Calculated properties

Crystal & Case & Theory & Remark & Result \\
\hline
Si(111) with every top Si atom bearing a single F & etch step (*Si)3SiF + FNO(g) → (*Si)2SiF2 + *Si(NO) (FNO breaking the Si-Si back bond), 1.15 nm² surface cell & r2SCAN+rVV10 & this method missed its lab check on barriers; a lower path may exist; a structure isn't fully relaxed; its electronic state is in doubt; the path was followed in a higher electronic state & activation barrier from an intermediate 0.54 eV \\
α-cristobalite SiO$_{2}$(101) terminated by 4.9 non-geminal single silanol groups per nm² & reaction O-AlMe2* + O → O-AlMe(CH2)* + OH (hydrogen abstraction by a radical; following O-H* + AlMe3 → O-AlMe2* + CH4; the grafted Al is bonded to one O and one OH of the surface), 1.63 nm² surface cell & rev-vdW-DF2//r2SCAN+rVV10 & not checked against measurements & activation energy from the adsorbed state 0.04 eV; ΔE$_{TS}$ with reactants at infinite separation as reference -0.67 eV \\